Simulation summary

the aqueous cleavage of the Si-Cl bond of Si(SiH3)3-Cl (a cluster model of silicon after a halogen's etch) by water (helped by HF), 3 further explicit waters, etchant at 1 mol/L, an alternative to the lowest path found, direct path with no adduct / ωB97M-V/SMD//B3LYP-D4 (remark: this method missed its lab check) / maximum Gibbs energy rise from the reactants or any minimum to a later transition state at 25 °C 41.6 kJ mol⁻¹
baddeleyite-type (P21/c) Hf0.5Zr0.5O2 with 12.5% Nb substitution and 3.12% charge-compensating vacancies, both as a share of cation sites, stress-free, one quasi-random Zr14Hf13Nb4O64 cell / r2SCAN+rVV10 (remark: not checked against measurements) / total energy difference with respect to the polar Pca2_1 polymorph -48.7 meV per formula unit
process CoF(CO)(g) + e⁻ → Co(CO)(g) + F⁺(g) + 2e⁻ / PBE0-D3(BJ)//ωB97X-D3(BJ) (remark: not checked against measurements) / reaction threshold energy from thermochemistry at 0 K 22.92 eV
O2 on amorphous SiO2 with 4.1 Si-CH3 groups/nm², coverage 0.69 per nm², reacted: CH3O2 (with CH3 from the surface, on Si) / HSE06-D3//r2SCAN+rVV10 (remark: not checked against measurements; one small patch, and a learned potential made the glass; other products may be lower) / reactive adsorption energy relative to the gas-phase molecule (negative = exothermic) -1.55 eV